Calculated properties

formula  case  functional  remark  Si 2p core-level shift relative to the mean binding energy inside defect-free 4H-SiC [eV]
SiO2 on the (0001) and (000-1) surfaces of 4H-SiC  Si atom (bonded to 3 O at 1.61 to 1.81 Å and 1 Si at 2.59 Å; 2.2 Å from the defect's centre; 2.0 Å into the amorphous SiO2 from the interface at the Si face (0001) of 4H-SiC) at an O vacancy with added 2 H (charge +2; 1.2 Å into the amorphous SiO2 from the interface at the Si face (0001) of 4H-SiC) in a stack  HSE06 ΔSCF  atoms' shifts narrowly missed their lab check; one small model of the interface; the passivant doesn't stay bonded at the defect; the frozen core made Si's shifts 12% too large in test molecules; includes this model's interface dipole  3.11